Ruddlesden-Popper Sr3Ti2O7 with 2 Ca for Sr in 2 formula units, lowest arrangement found, stress-free, space group Cc, the ideal Ruddlesden-Popper cell's axes a ≤ b | PBEsol (remark: not checked against measurements; includes local shifts around the defects) | mean polar displacement of Ti along a 0.043 Å | mean polar displacement of Ti along b 0.043 Å | mean polar displacement of Ti along c 0.008 Å
wet-etch step in which HF and H$_{3}$O⁺ in water jointly break the Si-N bond of the SiCN cluster model Si(CH$_{2}$SiH$_{3}$)(OH)$_{2}$-NHSiH$_{3}$, 3 further explicit waters, etchant at 1 mol/L, its parts already together, associative path | ωB97M-V/SMD//B3LYP-D4 (remark: this method missed its lab check; ωB97M-V's Si-N barriers are far below those from measured etch rates) | gas-phase electronic part of the Gibbs energy barrier at 25 °C -104.7 kJ/mol | continuum solvation part of the Gibbs energy barrier at 25 °C 60.3 kJ/mol | zero-point part of the Gibbs energy barrier at 25 °C 13.9 kJ/mol | thermal enthalpy part of the Gibbs energy barrier at 25 °C 0.5 kJ/mol | entropic (-TΔS) part of the Gibbs energy barrier at 25 °C 53.1 kJ/mol